Relaxed structures from a DFT study of these cases:
- bis(ethylbenzene)molybdenum adsorbed on α-cristobalite SiO2(101) with 4.9 Cl per nm²
- the reaction Mo(PhEt)2 → Mo(PhEt)* + PhEt (Mo(PhEt)2 = bis(ethylbenzene)molybdenum) on α-cristobalite SiO2(101) with 4.9 Cl per nm²

They can include metastable forms and reference structures, such as a clean host or a free molecule. Learned potentials proposed many of the starting structures, and made any amorphous part.

A slab (C16Cl8H28MoO56Si32), relaxed in r2SCAN+rVV10 with the first 40 atoms held:
141
Lattice="12.8567 0 0 -2.0524 12.6918 0 0 0 32.5" pbc="T T F"
H 7.08 2.814 6
H 3.353 5.987 6
H -0.375 9.16 6
H 8.755 12.333 6
H 1.73 0.184 6.474
H 10.859 3.357 6.474
H 7.132 6.53 6.474
H 3.405 9.703 6.474
O 5.86 1.102 7.332
O 2.133 4.275 7.332
O 11.262 7.448 7.332
O 7.535 10.621 7.332
Si 6.589 2.542 7.355
Si 2.862 5.715 7.355
Si -0.866 8.888 7.355
Si 8.264 12.061 7.355
Si 2.254 0.294 7.843
O 9.266 0.518 7.774
Si 11.383 3.467 7.843
O 5.539 3.691 7.774
Si 7.656 6.64 7.843
O 1.812 6.864 7.774
Si 3.929 9.813 7.843
O 10.942 10.037 7.774
O 0 2.816 7.898
O 9.129 5.989 7.898
O 5.402 9.162 7.898
O 1.675 12.335 7.898
Si 5.232 0.017 8.345
O 2.383 1.84 8.29
Si 1.505 3.19 8.345
O 11.512 5.013 8.29
Si 10.634 6.363 8.345
O 7.785 8.186 8.29
Si 6.907 9.536 8.345
O 4.058 11.358 8.29
O 7.806 2.577 8.414
O 4.078 5.75 8.414
O 0.351 8.923 8.414
O 9.48 12.096 8.414
Si 9.102 1.718 8.842
Si 5.376 4.892 8.843
Si 1.649 8.064 8.843
Si 10.778 11.238 8.844
O 10.407 2.673 8.866
O 6.68 5.847 8.866
O 2.953 9.02 8.866
O -0.775 12.193 8.866
O 5.267 0.653 9.833
O 1.544 3.834 9.829
O 10.671 6.983 9.837
O 6.938 10.16 9.837
O 8.895 1.108 10.319
O 5.178 4.286 10.324
O 1.447 7.461 10.324
O 10.582 10.638 10.328
Si 4.778 0.369 11.344
O 0.326 2.093 11.313
Si 1.042 3.542 11.334
O 9.439 5.287 11.393
Si 10.174 6.723 11.35
O 5.731 8.452 11.398
Si 6.455 9.894 11.353
O 2.011 11.613 11.351
O 11.045 0.607 11.771
Si 9.57 1.264 11.779
O 3.723 1.501 11.801
O 7.315 3.778 11.797
Si 5.84 4.434 11.791
O -0.008 4.678 11.794
O 3.593 6.957 11.784
Si 2.114 7.606 11.788
O 9.134 7.879 11.772
O -0.134 10.14 11.802
Si -1.615 10.786 11.797
O 5.406 11.04 11.791
O 9.718 2.819 12.184
O 5.983 5.986 12.21
O 2.254 9.158 12.21
O -1.477 12.34 12.218
Si 12.53 0.982 12.281
Si 8.801 4.135 12.319
Si 5.074 7.31 12.324
Si 1.358 10.491 12.305
O 6.028 0.436 12.363
O 2.287 3.59 12.362
O 11.427 6.779 12.368
O 7.709 9.97 12.365
O 8.63 0.497 12.838
Si 3.57 2.735 12.835
O 4.889 3.659 12.833
Si -0.153 5.909 12.836
O 1.173 6.824 12.834
Si 8.976 9.087 12.839
O 10.304 10.002 12.843
Si 5.256 12.266 12.834
Cl 12.465 1.69 14.169
Cl 4.983 7.923 14.248
Cl 1.322 11.162 14.213
Cl 8.74 4.723 14.253
Cl 3.298 2.082 14.726
Cl -0.422 5.242 14.72
Cl 8.672 8.367 14.689
Cl 4.986 11.596 14.716
H -0.975 8.952 15.026
H 10.853 11.566 15.107
H 8.485 12.399 15.127
C 10.192 11.31 15.929
C 8.856 11.785 15.94
H 0.358 8.342 16.019
C -0.666 8.72 16.05
H 11.543 7.92 16.413
H -0.096 10.735 16.572
H 0.903 1.941 16.667
H 11.381 2.658 16.946
C -0.772 9.959 16.941
C 10.689 10.508 16.991
C 8.005 11.473 17.029
H 6.992 11.855 17.05
H 2.624 0.257 17.295
C 0.348 1.646 17.551
C 11.859 2.053 17.709
Mo 9.882 12.47 17.851
H -0.445 9.716 17.956
C 9.821 10.199 18.071
C 8.489 10.679 18.097
H 3.217 2.474 18.313
C 2.43 0.451 18.356
C 0.988 0.834 18.526
H 4.422 1.247 18.723
C 3.38 1.541 18.857
C 11.131 1.654 18.857
H 10.194 9.599 18.895
H 7.844 10.446 18.936
H 0.568 12.206 18.887
H 10.096 1.952 18.976
C 0.253 0.458 19.682
C 11.763 0.863 19.849
H 3.215 1.742 19.917
H -1.326 12.527 20.433
H 11.21 0.553 20.728

A slab (C16Cl8H28MoO56Si32), relaxed in r2SCAN+rVV10 with the first 40 atoms held:
141
Lattice="12.8567 0 0 -2.0524 12.6918 0 0 0 32.5" pbc="T T F"
H 7.08 2.814 6
H 3.353 5.987 6
H -0.375 9.16 6
H 8.755 12.333 6
H 1.73 0.184 6.474
H 10.859 3.357 6.474
H 7.132 6.53 6.474
H 3.405 9.703 6.474
O 5.86 1.102 7.332
O 2.133 4.275 7.332
O 11.262 7.448 7.332
O 7.535 10.621 7.332
Si 6.589 2.542 7.355
Si 2.862 5.715 7.355
Si -0.866 8.888 7.355
Si 8.264 12.061 7.355
Si 2.254 0.294 7.843
O 9.266 0.518 7.774
Si 11.383 3.467 7.843
O 5.539 3.691 7.774
Si 7.656 6.64 7.843
O 1.812 6.864 7.774
Si 3.929 9.813 7.843
O 10.942 10.037 7.774
O 0 2.816 7.898
O 9.129 5.989 7.898
O 5.402 9.162 7.898
O 1.675 12.335 7.898
Si 5.232 0.017 8.345
O 2.383 1.84 8.29
Si 1.505 3.19 8.345
O 11.512 5.013 8.29
Si 10.634 6.363 8.345
O 7.785 8.186 8.29
Si 6.907 9.536 8.345
O 4.058 11.358 8.29
O 7.806 2.577 8.414
O 4.078 5.75 8.414
O 0.351 8.923 8.414
O 9.48 12.096 8.414
Si 9.104 1.719 8.842
Si 5.377 4.892 8.846
Si 1.648 8.065 8.842
Si 10.778 11.237 8.843
O 10.408 2.673 8.866
O 6.679 5.849 8.865
O 2.952 9.02 8.866
O -0.775 12.193 8.866
O 5.266 0.641 9.836
O 1.532 3.816 9.835
O 10.674 7.005 9.83
O 6.934 10.165 9.835
O 8.903 1.114 10.322
O 5.193 4.291 10.331
O 1.444 7.458 10.32
O 10.578 10.631 10.324
Si 4.768 0.379 11.347
Si 1.04 3.552 11.348
O 9.451 5.275 11.326
Si 10.172 6.72 11.337
Si 6.442 9.897 11.348
O 0.321 2.108 11.393
O 5.713 8.457 11.381
O 1.988 11.631 11.389
O 11.044 0.609 11.789
Si 9.571 1.271 11.785
O 3.72 1.529 11.773
O 7.327 3.795 11.826
Si 5.85 4.444 11.802
O -0.007 4.697 11.788
O 3.583 6.951 11.784
Si 2.109 7.611 11.784
O 9.122 7.861 11.788
O -0.139 10.126 11.796
Si -1.616 10.78 11.791
O 5.397 11.045 11.79
O 9.721 2.824 12.196
O 5.978 5.998 12.221
O 2.26 9.166 12.193
O -1.471 12.334 12.205
Si 12.527 0.964 12.321
Si 8.826 4.159 12.31
Si 5.063 7.318 12.316
Si 1.346 10.484 12.319
O 6.017 0.448 12.368
O 2.296 3.627 12.359
O 11.414 6.777 12.369
O 7.696 9.958 12.362
O 8.62 0.501 12.832
Si 3.568 2.75 12.821
O 4.894 3.663 12.837
Si -0.158 5.92 12.836
O 1.159 6.848 12.835
Si 8.97 9.086 12.834
O 10.294 10.006 12.837
Si 5.246 12.274 12.83
Cl 12.447 1.575 14.247
Cl 8.838 4.84 14.204
Cl 4.966 7.961 14.232
Cl 1.28 11.092 14.247
Cl 3.275 2.064 14.694
Cl -0.407 5.244 14.719
Cl 8.679 8.418 14.713
Cl 4.969 11.607 14.714
H 9.038 1.772 15.162
H 5.061 4.8 15.293
H 6.082 2.522 15.475
C 5.861 4.62 16.003
C 6.44 3.328 16.108
C 9.326 1.6 16.201
H 9.781 0.609 16.264
H 10.084 2.343 16.46
C 6.322 5.669 16.834
H 5.874 6.653 16.766
H 7.376 0.95 16.862
C 7.47 3.067 17.047
C 8.113 1.712 17.127
H 4.294 0.695 17.279
H 2.907 2.777 17.518
C 7.349 5.422 17.775
C 7.917 4.128 17.88
H 8.416 1.518 18.16
Mo 5.667 3.926 18.156
C 3.571 3.065 18.326
C 4.477 0.693 18.358
H 2.853 5.114 18.388
H 7.692 6.218 18.426
H 5.472 0.262 18.507
H 8.695 3.936 18.612
H 1.391 11.498 18.685
C 3.536 4.393 18.822
H 2.425 0.236 18.902
C 4.474 2.109 18.862
C 1.374 12.523 19.061
C 5.342 2.51 19.91
C 4.41 4.78 19.865
H 1.553 12.494 20.137
H 4.4 5.799 20.232
H 6.049 1.796 20.318
C 5.318 3.839 20.407
H 6 4.134 21.196

A slab (C16Cl8H28MoO56Si32), relaxed in r2SCAN+rVV10 with the first 40 atoms held:
141
Lattice="12.8567 0 0 -2.0524 12.6918 0 0 0 32.5" pbc="T T F"
H 7.08 2.814 6
H 3.353 5.987 6
H -0.375 9.16 6
H 8.755 12.333 6
H 1.73 0.184 6.474
H 10.859 3.357 6.474
H 7.132 6.53 6.474
H 3.405 9.703 6.474
O 5.86 1.102 7.332
O 2.133 4.275 7.332
O 11.262 7.448 7.332
O 7.535 10.621 7.332
Si 6.589 2.542 7.355
Si 2.862 5.715 7.355
Si -0.866 8.888 7.355
Si 8.264 12.061 7.355
Si 2.254 0.294 7.843
O 9.266 0.518 7.774
Si 11.383 3.467 7.843
O 5.539 3.691 7.774
Si 7.656 6.64 7.843
O 1.812 6.864 7.774
Si 3.929 9.813 7.843
O 10.942 10.037 7.774
O 0 2.816 7.898
O 9.129 5.989 7.898
O 5.402 9.162 7.898
O 1.675 12.335 7.898
Si 5.232 0.017 8.345
O 2.383 1.84 8.29
Si 1.505 3.19 8.345
O 11.512 5.013 8.29
Si 10.634 6.363 8.345
O 7.785 8.186 8.29
Si 6.907 9.536 8.345
O 4.058 11.358 8.29
O 7.806 2.577 8.414
O 4.078 5.75 8.414
O 0.351 8.923 8.414
O 9.48 12.096 8.414
Si 9.103 1.718 8.843
Si 5.376 4.892 8.843
Si 1.649 8.065 8.843
Si 10.778 11.238 8.846
O 10.407 2.673 8.866
O 6.68 5.847 8.865
O 2.953 9.02 8.866
O -0.775 12.193 8.866
O 5.265 0.654 9.83
O 1.537 3.827 9.832
O 10.675 6.98 9.837
O 6.94 10.162 9.836
O 8.901 1.11 10.322
O 5.178 4.291 10.325
O 1.448 7.467 10.327
O 10.58 10.645 10.332
Si 4.763 0.398 11.34
Si 1.033 3.569 11.342
Si 10.167 6.748 11.35
O 0.302 2.129 11.366
O 9.423 5.318 11.421
O 5.704 8.485 11.405
Si 6.443 9.918 11.352
O 1.98 11.651 11.373
O 9.135 7.923 11.735
O 11.036 0.618 11.8
Si 9.564 1.281 11.786
O 3.721 1.553 11.767
O 7.311 3.795 11.806
Si 5.838 4.458 11.791
O -0.006 4.726 11.776
O 3.583 6.973 11.803
Si 2.109 7.63 11.794
O -0.147 10.149 11.816
Si -1.625 10.802 11.804
O 5.404 11.081 11.768
O 9.719 2.839 12.172
O 5.985 6.014 12.193
O 2.253 9.188 12.199
O -1.478 12.359 12.215
Si 12.521 0.992 12.312
Si 8.796 4.15 12.332
Si 5.068 7.331 12.329
Si 1.344 10.511 12.316
O 6.013 0.469 12.358
O 2.279 3.628 12.367
O 11.414 6.812 12.375
O 7.689 9.986 12.375
O 8.611 0.531 12.846
Si 3.567 2.769 12.822
O 4.881 3.699 12.84
Si -0.162 5.943 12.833
O 1.157 6.868 12.845
Si 8.965 9.105 12.83
Si 5.24 12.295 12.822
O 10.283 10.035 12.853
Cl 12.455 1.65 14.223
Cl 1.302 11.156 14.233
Cl 8.734 4.697 14.277
Cl 4.995 7.926 14.26
Cl 3.305 2.076 14.696
Cl -0.429 5.244 14.706
Cl 8.673 8.322 14.655
Cl 4.942 11.602 14.69
H -0.951 8.974 15.022
H 8.346 12.321 15.219
H 10.771 11.673 15.284
H 0.39 8.405 16.028
C -0.654 8.723 16.044
C 10.078 11.263 16.011
C 8.707 11.629 15.973
H -1.264 7.876 16.363
H 1.389 1.447 16.641
H -0.228 10.753 16.653
C 7.811 11.099 16.932
H 6.769 11.391 16.92
C -0.858 9.92 16.976
C 10.565 10.367 16.997
H 11.966 2.334 17.123
C 1.586 1.335 17.71
H 3.215 2.779 17.729
H 2.251 0.472 17.821
C 8.287 10.216 17.931
C 11.945 1.676 17.986
H -0.545 9.658 17.99
C 9.657 9.852 17.959
Mo 9.521 12.125 18.037
H 1.633 3.469 18.108
C 2.271 2.593 18.245
H 9.813 1.923 18.319
C 0.29 1.051 18.414
C 10.723 1.448 18.667
H 10.023 9.179 18.727
H 7.609 9.824 18.68
H 2.479 2.498 19.313
C 0.245 0.194 19.543
C 10.694 0.594 19.795
H -0.899 12.393 19.872
C 9.831 12.654 20.231
H 9.76 0.407 20.312
H 9.811 11.993 21.089

A slab (C16Cl8H28MoO56Si32), relaxed in r2SCAN+rVV10 with the first 40 atoms held:
141
Lattice="12.8567 0 0 -2.0524 12.6918 0 0 0 32.5" pbc="T T F"
H 7.08 2.814 6
H 3.353 5.987 6
H -0.375 9.16 6
H 8.755 12.333 6
H 1.73 0.184 6.474
H 10.859 3.357 6.474
H 7.132 6.53 6.474
H 3.405 9.703 6.474
O 5.86 1.102 7.332
O 2.133 4.275 7.332
O 11.262 7.448 7.332
O 7.535 10.621 7.332
Si 6.589 2.542 7.355
Si 2.862 5.715 7.355
Si -0.866 8.888 7.355
Si 8.264 12.061 7.355
Si 2.254 0.294 7.843
O 9.266 0.518 7.774
Si 11.383 3.467 7.843
O 5.539 3.691 7.774
Si 7.656 6.64 7.843
O 1.812 6.864 7.774
Si 3.929 9.813 7.843
O 10.942 10.037 7.774
O 0 2.816 7.898
O 9.129 5.989 7.898
O 5.402 9.162 7.898
O 1.675 12.335 7.898
Si 5.232 0.017 8.345
O 2.383 1.84 8.29
Si 1.505 3.19 8.345
O 11.512 5.013 8.29
Si 10.634 6.363 8.345
O 7.785 8.186 8.29
Si 6.907 9.536 8.345
O 4.058 11.358 8.29
O 7.806 2.577 8.414
O 4.078 5.75 8.414
O 0.351 8.923 8.414
O 9.48 12.096 8.414
Si 9.106 1.716 8.847
Si 5.377 4.895 8.835
Si 1.648 8.065 8.841
Si 10.779 11.239 8.85
O 10.404 2.678 8.865
O 6.68 5.849 8.866
O 2.953 9.019 8.865
O -0.772 12.192 8.863
O 5.252 0.652 9.832
O 1.522 3.793 9.849
O 10.664 6.997 9.831
O 6.945 10.165 9.832
O 8.938 1.102 10.331
O 5.175 4.293 10.313
O 1.443 7.456 10.318
O 10.588 10.662 10.341
Si 4.733 0.425 11.341
Si 10.152 6.767 11.341
Si 6.422 9.947 11.34
Si 1.012 3.558 11.365
O 9.422 5.33 11.407
O 5.65 8.533 11.406
O 1.935 11.689 11.404
O 0.27 2.134 11.462
O 9.098 7.92 11.737
O 5.402 11.139 11.717
Si 9.57 1.286 11.81
O 3.718 1.607 11.758
O 7.307 3.814 11.794
Si 5.844 4.495 11.767
O -0.008 4.748 11.771
O 3.572 6.968 11.8
Si 2.103 7.642 11.78
O -0.158 10.148 11.839
Si -1.632 10.818 11.824
O 11.027 0.623 11.938
O 6.005 6.058 12.139
O 2.262 9.205 12.15
O 9.713 2.858 12.165
Si 8.792 4.166 12.314
Si 5.055 7.347 12.313
Si 1.334 10.512 12.328
O -1.483 12.359 12.267
O 5.981 0.499 12.362
O 2.262 3.65 12.395
O 11.401 6.837 12.362
O 7.655 9.999 12.379
Si 12.522 1.003 12.474
Si 3.579 2.822 12.818
O 4.876 3.773 12.826
Si -0.171 5.973 12.815
O 1.144 6.901 12.842
Si 8.937 9.116 12.818
O 10.254 10.03 12.835
Si 5.212 12.323 12.798
O 8.564 0.58 12.862
H 0.133 2.662 14.111
C 12.573 1.642 14.223
Cl 8.724 4.717 14.263
Cl 4.982 7.894 14.26
Cl 1.337 11.071 14.269
H 10.315 1.889 14.455
Cl 4.893 11.549 14.635
Cl 3.433 2.143 14.711
Cl -0.457 5.279 14.693
Cl 8.619 8.354 14.656
H 1.319 0.152 14.833
C 11.246 1.748 14.986
C 0.586 0.855 15.2
H 8.648 0.709 15.99
Cl 10.901 10.733 16.021
H 7.291 10.994 16.044
Mo 11.725 0.076 16.328
C 11.368 2.365 16.271
C 0.704 1.337 16.52
H 10.518 2.852 16.735
C 9.272 0.353 16.8
C 7.627 11.698 16.796
C -0.34 2.157 17.049
H 1.524 1.045 17.167
H 0.176 4.804 17.664
C 8.631 11.368 17.711
H 9.029 10.367 17.782
H 1.642 3.847 17.86
C 9.252 1.062 18.077
H 8.461 1.776 18.278
C 0.665 4.062 18.296
C -0.18 2.791 18.398
C 9.154 12.477 18.502
H 11.696 3.029 18.814
C 10.198 0.744 18.982
H 0.301 2.081 19.078
H 9.98 12.247 19.169
H 0.82 4.506 19.281
C 10.227 1.224 20.397
H 9.563 2.087 20.503
H 11.238 1.562 20.652
H 6.74 12.488 21.182
H 8.415 11.951 21.298
C 9.812 0.127 21.384
H 9.862 0.488 22.412

A slab (C16Cl8H28MoO56Si32), relaxed in r2SCAN+rVV10 with the first 40 atoms held:
141
Lattice="12.8567 0 0 -2.0524 12.6918 0 0 0 32.5" pbc="T T F"
H 7.08 2.814 6
H 3.353 5.987 6
H -0.375 9.16 6
H 8.755 12.333 6
H 1.73 0.184 6.474
H 10.859 3.357 6.474
H 7.132 6.53 6.474
H 3.405 9.703 6.474
O 5.86 1.102 7.332
O 2.133 4.275 7.332
O 11.262 7.448 7.332
O 7.535 10.621 7.332
Si 6.589 2.542 7.355
Si 2.862 5.715 7.355
Si -0.866 8.888 7.355
Si 8.264 12.061 7.355
Si 2.254 0.294 7.843
O 9.266 0.518 7.774
Si 11.383 3.467 7.843
O 5.539 3.691 7.774
Si 7.656 6.64 7.843
O 1.812 6.864 7.774
Si 3.929 9.813 7.843
O 10.942 10.037 7.774
O 0 2.816 7.898
O 9.129 5.989 7.898
O 5.402 9.162 7.898
O 1.675 12.335 7.898
Si 5.232 0.017 8.345
O 2.383 1.84 8.29
Si 1.505 3.19 8.345
O 11.512 5.013 8.29
Si 10.634 6.363 8.345
O 7.785 8.186 8.29
Si 6.907 9.536 8.345
O 4.058 11.358 8.29
O 7.806 2.577 8.414
O 4.078 5.75 8.414
O 0.351 8.923 8.414
O 9.48 12.096 8.414
Si 9.104 1.717 8.846
Si 5.376 4.892 8.842
Si 1.649 8.064 8.842
Si 10.778 11.239 8.844
O 10.406 2.675 8.866
O 6.679 5.847 8.866
O 2.953 9.02 8.866
O -0.773 12.191 8.865
O 5.258 0.64 9.837
O 1.542 3.842 9.827
O 10.668 6.982 9.836
O 6.941 10.16 9.837
O 8.917 1.11 10.329
O 5.175 4.286 10.322
O 1.449 7.459 10.322
O 10.573 10.647 10.329
Si 4.763 0.382 11.35
O 0.31 2.098 11.288
Si 1.029 3.545 11.329
Si 10.166 6.728 11.346
Si 6.44 9.904 11.348
O 9.421 5.298 11.402
O 5.707 8.467 11.393
O 1.991 11.631 11.404
O 11.046 0.62 11.833
Si 9.571 1.272 11.801
O 3.717 1.53 11.782
O 7.303 3.78 11.805
Si 5.831 4.444 11.79
O -0.021 4.682 11.794
O 3.585 6.958 11.8
Si 2.107 7.609 11.79
O 9.128 7.894 11.754
O -0.148 10.14 11.794
Si -1.62 10.804 11.795
O 5.398 11.06 11.771
O 9.707 2.83 12.198
O 5.985 5.999 12.195
O 2.245 9.163 12.207
O -1.47 12.355 12.215
Si 12.545 1.003 12.3
Si 8.787 4.143 12.329
Si 5.07 7.317 12.322
Si 1.336 10.485 12.327
O 6.017 0.46 12.363
O 2.266 3.596 12.367
O 11.416 6.789 12.364
O 7.686 9.967 12.374
O 8.61 0.507 12.845
Si 3.558 2.75 12.832
O 4.869 3.687 12.834
Si -0.166 5.915 12.834
O 1.16 6.83 12.831
Si 8.973 9.099 12.819
O 10.288 10.027 12.841
Si 5.238 12.277 12.824
Cl -0.283 1.767 14.161
Cl 8.717 4.733 14.262
Cl 5.007 7.923 14.252
Cl 1.25 11.084 14.258
Cl 3.315 2.067 14.714
Cl -0.45 5.279 14.724
Cl 8.707 8.37 14.68
Cl 4.939 11.574 14.691
H 7.985 11.427 14.768
H 10.281 10.742 15.502
C 8.511 12.001 15.523
H 8.947 0.734 15.798
C 9.807 11.612 15.944
C 9.943 0.44 16.106
H -0.272 12.408 16.567
C 10.501 12.337 16.947
C 10.615 1.162 17.119
H -0.851 10.859 17.138
H 7.514 8.798 17.3
C -0.946 11.938 17.296
C 11.91 0.764 17.538
H 10.135 2.015 17.585
H 9.953 8.356 17.64
H 5.651 10.429 17.599
Mo 8.453 11.674 17.77
C 7.6 9.584 18.042
C 6.541 10.51 18.211
H 12.405 1.32 18.325
C 9.874 8.654 18.689
C -0.486 12.296 18.703
H 1.635 0.684 18.845
C 8.778 9.672 18.832
H 0.502 11.879 18.9
H 10.829 9.115 18.959
C 6.653 11.546 19.166
H 8.686 6.939 19.293
H 5.853 12.269 19.28
H 10.43 6.69 19.444
H -1.181 11.903 19.447
C 9.628 7.421 19.561
C 8.869 10.707 19.797
C 7.822 11.65 19.958
H 9.759 10.782 20.412
H 9.569 7.697 20.616
H 7.916 12.444 20.689

A slab (C16Cl8H28MoO56Si32), relaxed in r2SCAN+rVV10 with the first 40 atoms held:
141
Lattice="12.8567 0 0 -2.0524 12.6918 0 0 0 32.5" pbc="T T F"
H 7.08 2.814 6
H 3.353 5.987 6
H -0.375 9.16 6
H 8.755 12.333 6
H 1.73 0.184 6.474
H 10.859 3.357 6.474
H 7.132 6.53 6.474
H 3.405 9.703 6.474
O 5.86 1.102 7.332
O 2.133 4.275 7.332
O 11.262 7.448 7.332
O 7.535 10.621 7.332
Si 6.589 2.542 7.355
Si 2.862 5.715 7.355
Si -0.866 8.888 7.355
Si 8.264 12.061 7.355
Si 2.254 0.294 7.843
O 9.266 0.518 7.774
Si 11.383 3.467 7.843
O 5.539 3.691 7.774
Si 7.656 6.64 7.843
O 1.812 6.864 7.774
Si 3.929 9.813 7.843
O 10.942 10.037 7.774
O 0 2.816 7.898
O 9.129 5.989 7.898
O 5.402 9.162 7.898
O 1.675 12.335 7.898
Si 5.232 0.017 8.345
O 2.383 1.84 8.29
Si 1.505 3.19 8.345
O 11.512 5.013 8.29
Si 10.634 6.363 8.345
O 7.785 8.186 8.29
Si 6.907 9.536 8.345
O 4.058 11.358 8.29
O 7.806 2.577 8.414
O 4.078 5.75 8.414
O 0.351 8.923 8.414
O 9.48 12.096 8.414
Si 9.105 1.718 8.846
Si 5.375 4.892 8.841
Si 1.649 8.065 8.842
Si 10.778 11.238 8.845
O 10.406 2.676 8.866
O 6.68 5.847 8.866
O 2.953 9.02 8.866
O -0.773 12.191 8.865
O 5.261 0.639 9.838
O 1.54 3.836 9.829
O 10.672 6.987 9.833
O 6.939 10.161 9.836
O 8.921 1.114 10.331
O 5.168 4.287 10.32
O 1.446 7.461 10.322
O 10.575 10.646 10.331
O 0.314 2.102 11.313
Si 1.034 3.549 11.335
Si 10.168 6.731 11.342
Si 6.44 9.907 11.348
Si 4.764 0.383 11.351
O 9.427 5.298 11.39
O 5.707 8.471 11.397
O 1.985 11.634 11.4
O 9.126 7.893 11.75
O 11.047 0.627 11.842
Si 9.571 1.278 11.803
O 3.721 1.535 11.781
O 7.304 3.783 11.786
Si 5.831 4.445 11.784
O -0.015 4.688 11.793
O 3.585 6.96 11.792
Si 2.107 7.613 11.788
O -0.148 10.138 11.802
Si -1.622 10.8 11.8
O 5.4 11.065 11.771
O 9.706 2.836 12.205
O 5.986 6.001 12.188
O 2.248 9.167 12.204
O -1.474 12.351 12.221
Si 12.546 1 12.316
Si 8.784 4.149 12.317
Si 5.068 7.317 12.319
Si 1.337 10.489 12.328
O 6.014 0.454 12.37
O 2.275 3.605 12.367
O 11.417 6.792 12.362
O 7.689 9.972 12.369
O 8.61 0.514 12.846
Si 3.564 2.754 12.833
O 4.878 3.687 12.835
Si -0.164 5.921 12.832
O 1.161 6.838 12.832
Si 8.968 9.095 12.819
O 10.286 10.02 12.844
Si 5.241 12.278 12.829
Cl 12.573 1.741 14.189
Cl 8.69 4.757 14.244
Cl 4.992 7.912 14.252
Cl 1.264 11.094 14.257
Cl 3.317 2.073 14.713
Cl -0.45 5.279 14.72
Cl 8.681 8.36 14.672
H 8.192 11.476 14.65
Cl 4.968 11.573 14.697
C 8.642 11.94 15.522
H 10.339 10.582 15.605
H 9.135 0.749 15.711
C 10.062 0.365 16.125
C 9.854 11.438 16.058
H 10.466 3.488 16.207
H 6.342 9.277 16.698
C 10.414 12.04 17.209
C 10.613 0.975 17.28
C 10.584 3.474 17.292
H 11.653 3.53 17.509
C 6.759 9.728 17.591
H -1.529 11.644 17.636
H 8.901 2.174 17.69
H 10.106 4.368 17.698
H 8.465 8.384 17.683
Mo 8.267 11.437 17.7
C 11.819 0.452 17.818
H 5.209 11.239 17.762
C 9.978 2.198 17.879
C 7.964 9.228 18.143
C 6.123 10.841 18.189
H 12.241 0.901 18.711
H 10.113 2.185 18.964
C 8.521 9.836 19.297
C 6.691 11.451 19.336
H 9.449 9.456 19.713
H 6.211 12.317 19.78
C 7.895 10.955 19.904
H 9.55 11.484 21.135
C 8.459 11.563 21.157
H 8.218 12.629 21.179
H 8.163 9.817 22.414
C 7.914 10.88 22.413
H 6.827 10.966 22.459
H 8.33 11.328 23.317

A slab (Cl8H8O56Si32), relaxed in r2SCAN+rVV10 with the first 40 atoms held:
104
Lattice="12.8567 0 0 -2.0524 12.6918 0 0 0 32.5" pbc="T T F"
H 7.08 2.814 6
H 3.353 5.987 6
H -0.375 9.16 6
H 8.755 12.333 6
H 1.73 0.184 6.474
H 10.859 3.357 6.474
H 7.132 6.53 6.474
H 3.405 9.703 6.474
O 5.86 1.102 7.332
O 2.133 4.275 7.332
O 11.262 7.448 7.332
O 7.535 10.621 7.332
Si 6.589 2.542 7.355
Si 2.862 5.715 7.355
Si -0.866 8.888 7.355
Si 8.264 12.061 7.355
Si 2.254 0.295 7.843
O 9.267 0.518 7.774
Si 11.383 3.467 7.843
O 5.539 3.691 7.774
Si 7.656 6.64 7.843
O 1.812 6.864 7.774
Si 3.929 9.813 7.843
O 10.941 10.037 7.774
O 0 2.816 7.898
O 9.129 5.989 7.898
O 5.402 9.162 7.898
O 1.675 12.335 7.898
Si 5.232 0.017 8.345
O 2.383 1.84 8.29
Si 1.505 3.19 8.345
O 11.512 5.013 8.29
Si 10.634 6.363 8.345
O 7.785 8.186 8.29
Si 6.907 9.536 8.345
O 4.058 11.358 8.29
O 7.806 2.577 8.414
O 4.078 5.75 8.414
O 0.351 8.923 8.414
O 9.481 12.096 8.414
Si 9.103 1.719 8.842
Si 5.376 4.892 8.842
Si 1.649 8.065 8.843
Si 10.778 11.237 8.842
O 10.407 2.675 8.865
O 6.68 5.847 8.865
O 2.952 9.02 8.865
O -0.775 12.193 8.865
O 5.265 0.649 9.834
O 1.538 3.818 9.834
O 10.668 6.991 9.835
O 6.939 10.164 9.835
O 8.907 1.113 10.323
O 5.179 4.287 10.323
O 1.452 7.461 10.324
O 10.582 10.631 10.323
Si 4.774 0.389 11.348
O 0.315 2.129 11.397
Si 1.048 3.565 11.35
O 9.448 5.302 11.399
Si 10.179 6.739 11.351
O 5.728 8.47 11.402
Si 6.453 9.91 11.352
O 1.996 11.64 11.385
O 11.05 0.615 11.79
Si 9.576 1.275 11.785
O 3.729 1.537 11.787
O 7.325 3.789 11.786
Si 5.849 4.445 11.785
O 0.009 4.72 11.782
O 3.598 6.964 11.786
Si 2.123 7.621 11.786
O 9.139 7.894 11.782
O -0.13 10.135 11.788
Si -1.604 10.794 11.785
O 5.41 11.062 11.784
O 9.727 2.832 12.186
O 5.995 6 12.193
O 2.27 9.176 12.191
O -1.456 12.351 12.184
Si 12.533 0.973 12.319
Si 8.807 4.147 12.318
Si 5.08 7.318 12.321
Si 1.353 10.493 12.315
O 6.027 0.456 12.364
O 2.304 3.631 12.363
O 11.434 6.808 12.364
O 7.708 9.984 12.364
O 8.626 0.517 12.841
Si 3.58 2.762 12.833
O 4.905 3.678 12.839
Si -0.145 5.94 12.833
O 1.177 6.86 12.843
Si 8.985 9.114 12.832
O 10.307 10.035 12.844
Si 5.254 12.284 12.833
Cl 12.459 1.567 14.25
Cl 8.729 4.74 14.249
Cl 1.28 11.103 14.241
Cl 4.999 7.915 14.251
Cl 3.299 2.088 14.71
Cl -0.426 5.255 14.707
Cl 8.703 8.429 14.706
Cl 4.978 11.603 14.708
